Simulation summary

1. clean Mo(110), C atom (bonded to H, C and S, and to Mo of the surface) of intact adsorbed thiophene, θ = 0.89 nm⁻²: PBEsol ΔSCF on r2SCAN+rVV10 geometries (remark: not checked against measurements; at best metastable, as a reacted form is lower) core-level C 1s binding-energy shift (relative to C bonded to H, C and S in gaseous thiophene, after adding the adsorbate-free surface's work function) -1.79 eV
2. gaseous SeOF4, name: tetrafluorooxoselenium: ωB97M-V//ωB97X-D3(BJ) (remark: not checked against measurements) vertical ionization energy 13.14 eV, AIE 12.17 eV, VEA 1.65 eV, anion vertical electron detachment energy (VEDE) 5.39 eV
3. InGaZnO4 (space group P2/m), Si on Ga's site next to a vacancy of Ga, Ga and Zn ordered in rows, charge -2, atom: O with 1 Si at 1.60 Å and 2 Zn at 1.95 to 2.15 Å, 1.6 Å from the defect: DFT-r2SCAN ground-state Bader charge of O -1.50 e, shift in the QTAIM atomic charge of O from its value in the defect-free crystal -0.20 e
4. gaseous B(OH), name: hydroxoboron: ωB97M-V//ωB97X-D3(BJ) energy change of the cation on relaxation from the neutral geometry -0.26 eV
5. otherwise hydrogen-saturated 2×1 silicon (001) surface, band of the bend of H bonded to two Si (the lower in wavenumber of 2 such; one mode per cell) at the reacting site after the step Cl* + H* → HCl(g) (with both atoms from the first of two neighbouring top atoms that aren't dimerised (SiH-Cl and SiH-H); each site atom also has an outer H), supercell cross-section 2.4 nm²: DFT-PBEsol (remark: not checked against measurements; the product may have lower forms; rough, from few k-points) I_IR per cell (in-plane, x + y) 68 km/mol
6. an isolated pair of neutral Ne and As atoms, lowest electronic state found, classical scattering by the repulsive part of the potential, As striking Ne at rest, by laboratory energy: scalar-relativistic r2SCAN (remark: not checked against measurements) nuclear stopping power per unit atomic number density at 471 eV 431 eV Å², nuclear stopping power per unit atomic number density at 1414 eV 781 eV Å², nuclear stopping power per unit atomic number density at 4713 eV 1240 eV Å², nuclear stopping power per unit atomic number density at 14138 eV 1690 eV Å²
7. added La atom in a-Al2O3, charge q = +3, average of all cells: DFT-r2SCAN (remark: a learned potential made the glass) Bader charge on the lanthanum (La) atom before migration 2.19 e, total magnetic moment in the initial state of migration 0 Bohr magnetons, distance between La and the closest neighboring atom in the initial configuration for migration 2.30 Å, strain energy of the amorphous host at the initial state of the hop 5.47 eV
8. BH3 adsorbed on the Ru(10-11) surface: rev-vdW-DF2 (remark: this method missed its lab check on binding energies) harmonic free energy of adsorption at 10 Pa and 200 °C -1.84 eV, harmonic free energy of adsorption at 10 Pa and 300 °C -1.59 eV, harmonic free energy of adsorption at 10 Pa and 400 °C -1.34 eV
9. isolated system of one neutral argon atom and one neutral lutetium atom, lowest-energy state found, zero impact parameter, as a function of c.m. collision energy: scalar-relativistic Hartree-Fock (remark: not checked against measurements) distance of closest approach at 1000 eV 0.589 Å, distance of closest approach at 3000 eV 0.419 Å
10. slab model of the orthorhombic Pca21 HfO2 (101) surface (free-standing, 8 cation layers), polar axis [001], (1×2) surface cell of 73 Å² with 3 × (F⁻ adsorbed on the P+ surface, F substituted for O on the P− surface): one-shot HSE06 on r2SCAN+rVV10 orbitals and geometries (remark: not checked against measurements; the k-mesh can miss a band edge) χ (bulk CBM, P⁺ surface) 3.00 eV, χ (bulk CBM, P⁻ surface) 1.76 eV
11. freestanding ZrO2 membrane with (100) faces and 6 cation layers, derived from the monoclinic P21/c polymorph, 28 Å² surface cell, 1 H2O added to each of the top and bottom faces: one-shot HSE06 on r2SCAN+rVV10 orbitals and geometries (remark: not checked against measurements; sensitive to the arrangement of H; the k-mesh can miss a band edge) VBM depth below the mean vacuum level of the two faces 7.67 eV, mean of the top- and bottom-surface EAs 2.23 eV, calculated electronic band gap (counting any surface states) 5.45 eV
12. interstitial molecular N2 in amorphous In-Ga-Zn-O with In:Ga:Zn of 2:3:1, at a void-edge site hosting molecular N2 at q = 0, neither N coordinated to a metal, E_F = E_C, N2 gas reference: DD-PBE0 (remark: a learned potential made the glass; not checked against measurements; without dispersion; one site in one model) defect formation energy, q = 0 1.68 eV
13. hydroxylated bixbyite In2O3(111) surface with a bridging OH density of 3.4 nm⁻², reaction O-H* + MoO2Cl2 → O-MoO2Cl* + HCl (first ligand exchange), periodic surface cell, 1.78 nm²: r2SCAN+rVV10 Bader charge on the reacting O atom in the transition state -1.08 e, Bader charge on the reacting H atom in the transition state 0.47 e, Bader charge on the reacting Mo atom in the transition state 2.57 e, Bader charge on the reacting Cl atom in the transition state -0.50 e
14. amorphous WO3 slab with a surface OH density of 4.1 per nm², modeling the native oxide on tungsten, reaction O-H* + Ru(dmpd)2 → O-Ru(dmpd)* + Hdmpd (Ru(dmpd)2 = bis(2,4-dimethylpentadienyl)ruthenium), 1.46 nm² supercell, gas pressure 10 Pa: transition-state theory on rev-vdW-DF2//r2SCAN+rVV10 (remark: not checked against measurements; one patch of a glass that a learned potential made) Arrhenius-form activation energy for release of the gaseous product from the surface at 250 °C 0.87 eV, log10 of the first-order rate constant for desorption of the gaseous product in s⁻¹ at 250 °C 11.5
15. the reaction NH2* → NH* + H* on Al/Rh-terminated RhAl(110): rev-vdW-DF2 (remark: this method missed its lab check) forward activation barrier from the adsorbed reactant 0.96 eV
16. bare Ru(0001) versus methylated amorphous SiO2 (SiOCH model) with 2.8 Si-CH3 per nm² and 1.4 OH per nm², initial uptake of bis(ethylcyclopentadienyl)ruthenium after the inhibitor pentanenitrile (100 Pa; a full layer wherever it stays), at 10 Pa precursor: transition-state theory on r2SCAN+rVV10 (no better than guessing on published processes) (remark: this method missed its lab check on sticking probabilities; first steps on ideal surfaces, not a film's selectivity; one patch of a glass that a learned potential made; the slab may have a lower form; this approach missed its lab check on selectivity; uptake on Ru(0001) is rough; uptake on SiOCH may be too high) log10 of the uptake rate ratio of Ru(0001) to SiOCH at 250 °C 15.3, log10 of the uptake rate ratio of Ru(0001) to SiOCH at 350 °C 12.0